With r2SCAN+SOC, we obtain for Zr incorporated on the La sublattice in LaIrAl6 (space group P4/mmm) (1-in-4 replacement) a substitution energy E_sub of 1.7 eV. With vdW-DF, we obtain for Y3RuI3 (space group P21/m) a computed HOMO-LUMO gap of 0.000 eV. Calculations on Sr4Li4CuAg3O8 (space group Pm) with SevenNet-0 (machine-learned potential) yield a formation enthalpy of -1.6 eV per atom. With r2SCAN+SOC, we obtain for PdHg (space group P213) a density of states N(E) averaged over approximately EF ± 0.2 eV of 0.385 states/eV per atom. With BEEF-vdW, we obtain for Sc4Ni6SnGe3 (space group Pm) a density of states N(E) averaged over approximately EF ± 0.4 eV of 0.672 states/eV per atom and an enthalpy of mixing ΔH_mix from the R3m end members Sc2Ni3Sn2 and Sc2Ni3Ge2 of 10.23 meV/atom. With DFT (LDA), we obtain for Hf4NiAl (space group P4/mcc) a computed energy band gap of 0.0 eV. With DFT-r2SCAN, we obtain for a neutral Rh vacancy (next to 12 Rh) in MoRh7 (space group Fm-3m) (periodic cell with 32 atoms) a density of states N(E) averaged over approximately EF ± 0.4 eV of 1.109 states/eV per atom. Calculations on MgScRhPt (space group P-42m) with DFT-HSE06 yield an atomic volume of 16 Å³ per atom. Calculations on the (110) surface of MgZrPtPd (space group F-43m) (t_film = 6.9 Å) with DFT-PBEsol yield a computed energy band gap of 0.0 eV. Calculations on a (110) surface slab of Pb3S2I2 (ca. 12 Å thick, in the ordered crystal's own setting, outermost Pb sites occupied by Sn) with DFT-HSE06 yield a computed smallest valence-to-conduction band gap at the same k-point of 2.574 eV. Calculations on the (010) surface of potassium tetrafluoromanganate(III) (space group P21/c) (t_film = 7.7 Å) with BEEF-vdW yield a max. atomic spin moment ms of 3.658 Bohr magnetons. Calculations on a neutral Al vacancy in AlB6N7 (space group C2) (periodic cell with 56 atoms) with DFT-PBEsol yield a total magnetic moment per cell of 3 Bohr magnetons and a max. atomic spin moment ms of 0.398 Bohr magnetons. Calculations on the (0001) surface of Mg4Cu2Zn (space group R-3m) (7.0 Å film) with N12 yield a work function of 3.2 eV. With DFT-r2SCAN, we obtain for a neutral La antisite on the Al site in LaPd4ZnAl2 (space group R-3m) (periodic cell with 32 atoms) a mean outward relaxation of the nearest neighbours around the defect of 0.189 Å and a greatest distance moved by any host atom of 0.333 Å. With HSEsol+SOC, we obtain for the (11-20) surface of LaAg2Zn (space group R-3m) (t_film = 11.4 Å) a work function of 3.6 eV. With AM05, we obtain for Cs2Mn3Te4 (space group Ibam) (remark: not the ground state) a max. atomic spin moment ms of 4.669 Bohr magnetons. With HSE06+D3(BJ), we obtain for AlGa5Te6 (space group Cm) (remark: doubtful) an electron effective mass m* of 0.23 m_e. With DFT-PBEsol, we obtain for the (100) surface of AgCd2AlS4 (space group I-42m) (14.3 Å film) a conduction band minimum below the vacuum level of 5.1 eV. With DFT-HSE06, we obtain for a (11-20) surface slab of HgSnBi2 (parent-cubic {110} orientation, thickness of about 9 Å, with replacement of the outermost mercury by magnesium) a work function of 4.2 eV. With MACE-MPA-0 (machine-learned potential), we obtain for AlGa3Ti2O10 (space group Cm) a formation enthalpy of -2.6 eV per atom. Calculations on FeAl6 (space group Cmcm) with SCAN+rVV10 yield a density of states N(E) averaged over approximately EF ± 0.4 eV of 0.316 states/eV per atom. With vdW-DF-C09, we obtain for the (110) surface of LaY2Cu (space group P4/mmm) (4.9 Å film) a work function of 2.2 eV. With PET-MAD-S 1.6 (machine-learned potential), we obtain for the (010) surface of IrPtGe2 (space group P21/m) (7.4 Å film) a specific surface energy of 1.5 J m⁻². With DFT-r2SCAN, we obtain for Te incorporated on the Cl sublattice in K2MgCl2I2 (space group I4/mmm) (1-in-10 replacement) a substitution energy E_sub of 3.6 eV. Calculations on Mg substituting for Sr in scheelite-type SrMoO4 (space group I41/a) (1 in 4) with DFT-r2SCAN yield a substitution energy E_sub of 2.6 eV. Calculations on the (100) surface of LaHf2Ir2 (space group I4/mmm) (t_film = 6.7 Å) with r2SCAN+SOC yield a density of states N(E) averaged over approximately EF ± 0.2 eV of 0.905 states/eV per atom. Calculations on Pt incorporated on the Pd sublattice (site 1 of 4) in Ca2Pd9Bi (space group P4/mmm) (1-in-18 replacement) with DFT-r2SCAN yield a lattice parameter a of 4.097 Å, a c of 12.27 Å, an average of the 12 shortest interatomic distances from the doping site of 2.874 Å and a relative change in volume per atom of 0.144 %. Calculations on CeS2 (space group Fm-3m) with DFT-r2SCAN yield a lattice parameter a of 6.551 Å, a ρ_calc of 4.824 g cm⁻³, a nearest-neighbor distance averaged over all atoms of 2.837 Å and a mean separation ⟨d⟩ between cerium and its 8 closest neighbors of 2.837 Å. When CeS2 (phase not stated) is measured, the density is 5.02 g/cm³. With HSE12s, we obtain for a neutral Y vacancy in YPd7 (space group Fm-3m) (periodic cell with 32 atoms) (remark: doubtful) a density of states N(E) averaged over approximately EF ± 0.4 eV of 0.766 states/eV per atom. With r2SCAN+rVV10, we obtain for the (100) surface of Sc2CoSi2 (space group P4/mbm) (t_film = 9.1 Å) a specific surface energy of 2.0 J m⁻². With DFT-r2SCAN, we obtain for the (100) surface of Ga2AlNP2 (space group I-4m2) (3.6 Å film) a conduction band minimum below the vacuum level of 3.9 eV. With PET-MAD-S 1.6 (machine-learned potential), we obtain for TaPt4 (space group I4/m) a wavenumber of the lowest-lying optical phonon at the Brillouin zone centre (negative if imaginary) of 94.25 1/cm.